When the reaction Ga* + 3 F* + 3 Zn(C2H5)2(g) → Ga vacancy + Ga(C2H5)3(g) + 3 ZnF(C2H5)(g) at a top Ga atom (originally bonded to 3 F and 2 O) on fluorinated β-Ga2O3(010), with 11.6 F per nm² (1.37 nm² cell) is calculated with ωB97M-V//r²SCAN+rVV10 (remark: r2SCAN+rVV10 missed its lab check on which materials etch; the surface is metastable, as it has a lower form), the ΔE_overall per atom removed is 4.12 eV.
We ran ωB97M-V//r²SCAN+rVV10 on the etch reaction HfF4(s) + CH3COOH(g) → HfF3(CH3COO)(g) + HF(g) of bulk crystalline HfF4 (C2/c) (remark: only r2SCAN+rVV10 has a lab check's verdict) and found that its ΔE_overall per atom removed is 2.81 eV.
We ran RPBE//r²SCAN+rVV10 on the reaction Mn* + 2 Cl* + PMe3(g) → Mn vacancy + MnCl2(PMe3)(g) at a top Mn atom (originally bonded to 5 Cl) on (10-14)-oriented MnCl2 surface (1.58 nm² surface cell) (remark: not checked against measurements) and found that its ΔE_overall per atom removed is 0.25 eV.
When the reaction Zr* + 4 F* + 3 CH4(g) → Zr vacancy + ZrF(CH3)3(g) + 3 HF(g) at a top Zr atom (originally bonded to 6 F) on amorphous form of ZrF4 (1.39 nm² surface cell) is calculated with rev-vdW-DF2//r²SCAN+rVV10 (remark: r2SCAN+rVV10 missed its lab check on which materials etch; one site of one small amorphous model), the ΔE_overall per atom removed is 9.68 eV.
When the reaction Al* + 3 F* + 3 Ga(NMe2)3(g) → Al vacancy + Al(NMe2)3(g) + 3 GaF(NMe2)2(g) at a top Al atom (originally bonded to 4 F and 2 O) on amorphous form of AlOF (1.39 nm² supercell with the surface rebuilt) is calculated with r²SCAN+rVV10 (remark: this method missed its lab check on which materials etch; one site of one small amorphous model), the ΔE_overall per atom removed is 6.56 eV.
We ran HSE06-D3(BJ)//r²SCAN+rVV10 on the reaction In* + 3 F* + Zn(C2H5)2(g) → In vacancy + InF2(C2H5)(g) + ZnF(C2H5)(g) at a top In atom (originally bonded to 6 F) on InF3(01-12) (1.17 nm² cell) (remark: r2SCAN+rVV10 missed its lab check on which materials etch) and found that its ΔE_overall per atom removed is 3.98 eV.
We ran r²SCAN+rVV10 on the etch reaction ZnF2(s) + 2 HCl(g) → ZnCl2(g) + 2 HF(g) of bulk crystalline ZnF2 (P42/mnm) and found that its ΔE_overall per atom removed is 1.54 eV.
When the etch reaction ScF3(s) + 3 CH3OH(g) → Sc(OCH3)3(g) + 3 HF(g) of bulk crystalline ScF3 (Pm-3m) is calculated with HSE06-D3(BJ)//r²SCAN+rVV10 (remark: only r2SCAN+rVV10 has a lab check's verdict), the ΔE_overall per atom removed is 5.21 eV.
When the reaction Zr* + 4 F* + 3 HCl(g) → Zr vacancy + ZrFCl3(g) + 3 HF(g) at a top Zr atom (originally bonded to already come out onto the surface, 6.4 Å from its site, and has 6 F) on fluorinated m-ZrO2(-111) with 18.0 F/nm² (1.33 nm² supercell with the surface rebuilt) is calculated with ωB97M-V//r²SCAN+rVV10 (remark: r2SCAN+rVV10 missed its lab check on which materials etch; the surface has many rebuilt forms, and lower ones may exist; the surface is metastable, as it has a lower form), the ΔE_overall per atom removed is 3.19 eV.
When the reaction Al* + 3 F* + 2 Hacac(g) → Al vacancy + AlF(acac)2(g) + 2 HF(g) at a top Al atom (originally bonded to 3 F and 3 O) on fluorinated α-Al2O3 (0001) surface with an F coverage of 10.2 nm⁻² (1.37 nm² supercell with the surface rebuilt) is calculated with RPBE//r²SCAN+rVV10 (remark: r2SCAN+rVV10 missed its lab check on which materials etch; the starting site has a lower form; the surface has many rebuilt forms, and lower ones may exist), the ΔE_overall per atom removed is 2.33 eV.
When the etch reaction LaCl3(s) + PMe3(g) → LaCl3(PMe3)(g) of bulk crystalline LaCl3 (P63/m) is calculated with HSE06-D3(BJ)//r²SCAN+rVV10 (remark: only r2SCAN+rVV10 has a lab check's verdict), the ΔE_overall per atom removed is 2.31 eV.
When the reaction Mo* + 2 HCOOH(g) → Mo(HCOO)2(g) + H2(g) at the added Mo atom (originally bonded to 4 Mo) on Mo(110) slab with an adatom (1.75 nm² surface cell) is calculated with RPBE//r²SCAN+rVV10 (remark: not checked against measurements), the ΔE_overall per atom removed is 1.51 eV.